optB88-vdW//rev-vdW-DF2 gives the reaction H2O* + O* → 2 OH* on Si-terminated hexagonal MoSi2(10-11) (remark: the same calculation in rev-vdW-DF2 missed its lab check) an Ea relative to separately adsorbed reactants of 0.04 eV.
RPBE//rev-vdW-DF2 predicts that the surface reaction NH₂(ads) + O(ads) → NH(ads) + OH(ads) on Mo/N-terminated β-Mo₂N(001) has an Ea relative to separately adsorbed reactants of 0.94 eV.
RPBE//rev-vdW-DF2 predicts that the reaction Mo(Cp)* + O* → Mo(cyclo[CCHCHCHCH])* + OH* on Mo(110) (remark: the barrier may be far too high, as the path may not begin at the reactant's lowest pose) has an Ea relative to separately adsorbed reactants of 1.48 eV.
rev-vdW-DF2 predicts that *CH₃C(C)CHC(C)CH₂ + *O → *CH₃C(C)CHC(C)CH + *OH on Ru(0001) (remark: this method missed its lab check) has an Ea relative to separately adsorbed reactants of 1.78 eV.
r2SCAN+rVV10//rev-vdW-DF2 gives *CH₃ + *O → *CH₂ + *OH on Rh(111) (remark: the same calculation in rev-vdW-DF2 missed its lab check; the slab's lower magnetic state isn't used) an Ea relative to separately adsorbed reactants of 1.38 eV.
RPBE//rev-vdW-DF2 predicts that the reaction Ni(iPr-amd)2* + H* → Ni(iPr-amd)* + HiPr-amd* on Al/Ni-terminated NiAl(110) (HiPr-amd: N,N'-diisopropylacetamidine, iPr-amd: N,N'-diisopropylacetamidinate) (remark: the saddle is only one stage's, and another may be higher; DFT didn't follow the whole path) has an Ea relative to separately adsorbed reactants of 0.60 eV.
rev-vdW-DF2 predicts that the reaction Ti(CH3CH(CH3)O)2* + H* → Ti(CH3CH(CH3)O)* + CH3CH(CH3)OH* on Si-terminated C49-TiSi2(021) (axes a < c < b) (remark: this method missed its lab check; the surface itself rearranges; only an estimate, as no saddle converged) has an Ea relative to separately adsorbed reactants of 1.60 eV.
rev-vdW-DF2 gives the step NH₃* + O* → NH₂* + OH* on the Ni-terminated δ-Ni₂Si(100) surface (axis setting b < a < c) (remark: this method missed its lab check) an Ea relative to separately adsorbed reactants of 0.68 eV.
RPBE//rev-vdW-DF2 predicts that the reaction Ti(C2H5)CpCl2* + H* → TiCpCl2* + C2H6* on Al-terminated Al3Ti(110) (remark: a bond is so stretched that an adsorbate may be little more than its pieces; the barrier may be far too high, as the path may not begin at the reactant's lowest pose; the path may not begin at the reactant's pose) has an Ea relative to separately adsorbed reactants of 0.59 eV.
RPBE//rev-vdW-DF2 predicts that the reaction BH3* + Cl* → BH2* + HCl* on Ir(111) (remark: only an estimate, as no saddle converged; the top lies below the separated reactants or products) has an Ea relative to separately adsorbed reactants of 0.92 eV.
r2SCAN+rVV10//rev-vdW-DF2 predicts that Nb(CH₃)₃Cl₂(a) + H(a) → Nb(CH₃)₃Cl(a) + HCl(a) on NbSi₂(10-12) (Si-terminated) (remark: the same calculation in rev-vdW-DF2 missed its lab check; a lower path, on which other bonds change too, may exist) has an Ea relative to separately adsorbed reactants of 1.89 eV.
optB88-vdW//rev-vdW-DF2 predicts that the elementary step Rh(PF₃)₂* + AlH₃Cl* → RhH(PF₃)₂* + AlH₂Cl* on Al/Rh-terminated RhAl(110) (remark: the same calculation in rev-vdW-DF2 missed its lab check; only an estimate, as no saddle converged) has an Ea relative to separately adsorbed reactants of 1.80 eV.
r2SCAN+rVV10//rev-vdW-DF2 predicts that the reaction Al(C2H5)* + H* → Al* + C2H6* on Al-terminated γ-TiAl(110) (remark: the same calculation in rev-vdW-DF2 missed its lab check; the slab's lower magnetic state isn't used) has an Ea relative to separately adsorbed reactants of 2.23 eV.
r2SCAN+rVV10//rev-vdW-DF2 gives *CH₃CH₂CO + *O → *CH₃CHCO + *OH on Co(0001) (remark: the same calculation in rev-vdW-DF2 missed its lab check) an Ea relative to separately adsorbed reactants of 0.99 eV.
r2SCAN+rVV10//rev-vdW-DF2 gives the reaction Ti(CH₃)* + H* → Ti* + CH₄* on N/Ti-terminated TiN(100) (remark: the same calculation in rev-vdW-DF2 missed its lab check; the saddle is only one stage's, and another may be higher; a lower minimum lies just before the saddle; DFT didn't follow the whole path) an Ea relative to separately adsorbed reactants of 0.46 eV.
optB88-vdW//rev-vdW-DF2 predicts that the reaction Al(N(CH3)2)2* + ScBr3* → Al(N(CH3)2)2Br* + ScBr2* on Al/Sc-terminated Al3Sc(111) (remark: the same calculation in rev-vdW-DF2 missed its lab check; the top lies below the separated reactants or products) has an Ea relative to separately adsorbed reactants of 0.51 eV.